Simulation summary

We ran ωB97M-V/SMD//B3LYP-D4 on the Hf-N bond-breaking reaction in wet etching of an oxidized hafnium nitride surface (modeled as the cluster HfF3-NH2) by aqueous HF (explicit solvation by 3 further H2O, 1 mol dm⁻³ etchant, mechanism in which the metal first coordinates the new ligand) (remark: this method missed its lab check; includes the metal's uptake of water; the metal may hold too few waters) and found that its G(reactant complex) − G(separated reactants) at 25 °C is -158.9 kJ mol⁻¹, its ΔG‡(TS1) vs. separated reactants (Hf–F formation + H transfer, 25 °C) is -116.6 kJ mol⁻¹, its G(intermediate) − G(separated reactants) at 25 °C (bond intact, new non-aqua ligand on the metal) is -196.2 kJ mol⁻¹, its ΔG of TS2 vs. separated reactants (Hf–N cleavage, 25 °C) is -153.0 kJ mol⁻¹ and its free energy of the product complex with respect to the isolated reactants at 25 °C is -206.1 kJ mol⁻¹.